r2SCAN+U run on Li₂CrTc₃O₈ (R3m) finished: K0 = 165 GPa
DFT (r2SCAN) run on Sc₅Ir₄In (P4/mmm) finished: K0 = 130 GPa
r2SCAN+rVV10 run on C₆H₅N₂NaO₆ (C2) finished: K0 = 25 GPa
DFT (r2SCAN) run on ScMo₆S₈ (R3̄) finished: K0 = 96 GPa
r2SCAN+rVV10 run on VSbS3 (Pnma) finished: K0 = 42 GPa
r2SCAN+rVV10 run on C₁₃H₁₅ClN₂O (P2₁) finished: K0 = 14 GPa
DFT (r2SCAN) run on Ni₅Zn₂Si (I4/mmm) finished: K0 = 195 GPa
DFT (r2SCAN) run on Ta₂Nb₅Pt (I4/mmm) finished: K0 = 203 GPa
DFT (r2SCAN) run on Mg₂Ta₂FeCoIr₂ (P4̄m2) finished: K0 = 171 GPa
DFT (r2SCAN) run on CaNi₄In₆ (I4̄2m) finished: K0 = 90 GPa
r2SCAN+rVV10 run on C12H8AgF6N6P (P-1) finished: K0 = 17 GPa
DFT (r2SCAN) run on Ca₄TiTa₃N₈ (R3̄m) finished: K0 = 207 GPa
r2SCAN+rVV10 run on C₁₂H₂₆S₂ (P1̄) finished: K0 = 14 GPa
DFT (r2SCAN) run on Hf₃Mn₃Ge₂Si (P6̄2m) finished: K0 = 136 GPa
DFT (r2SCAN) run on Zn₃InGaO₆ (Cm) finished: K0 = 163 GPa
r2SCAN+U run on Co(SO₄)₂ (P1) finished: K0 = 32 GPa
DFT (r2SCAN) run on MnAl₂ (Cmmm) finished: K0 = 94 GPa
r2SCAN+rVV10 run on Zr₂TeSe₂ (Immm) finished: K0 = 66 GPa
r2SCAN+rVV10 run on CsBaVS4 (Pnma) finished: K0 = 27 GPa
r2SCAN+rVV10 run on La₃Bi (Pm3̄m) finished: K0 = 47 GPa
r2SCAN+rVV10 run on SeS (C2) finished: K0 = 13 GPa
DFT (r2SCAN) run on La₄Ag₂AuGa (R3̄m) finished: K0 = 60 GPa
DFT (r2SCAN) run on ScW₂Mo₈ (C2/m) finished: K0 = 241 GPa
r2SCAN+rVV10 run on C₃H₆KNO₅ (P2₁/c) finished: K0 = 26 GPa